| Crystal | Space group | System | Method | Remark | Surface energy σ [J/m2] |
|---|---|---|---|---|---|
| cubic elpasolite Rb2KCrF6 | - | (110) slab, d_slab = 6.3 Å | DFT-PBE | - | 0.30 |
| AcN | P63mc | (10-10) slab, d_slab = 3.7 Å | PET-OMat-S (machine-learned potential) | - | 0.62 |
| Nb3N5 | Cmcm | (001) slab, d_slab = 10.3 Å | PET-OMAD-S (machine-learned potential) | - | 1.61 |
| HfTiN2 | P-3m1 | (10-10) slab, d_slab = 10.5 Å | RPBE | doubtful: it includes the strain energy of another functional's geometry | 1.58 |
| WMoN | I41md | (110) slab, d_slab = 4.5 Å | DFT (LDA) | doubtful: it includes the strain energy of another functional's geometry | 3.23 |
| Cd3SSeTe | Cm | (010) slab, d_slab = 4.4 Å | SevenNet-l3i5 (machine-learned potential) | - | 0.19 |
| SbGa2P2As | Imm2 | (100) slab, d_slab = 7.8 Å | DFT-PBEsol | doubtful: it includes the strain energy of another functional's geometry | 0.69 |
| beta-CuAlO2 | - | (100) slab, d_slab = 10.4 Å | PBEsol+U | doubtful: it includes the strain energy of another functional's geometry | 1.63 |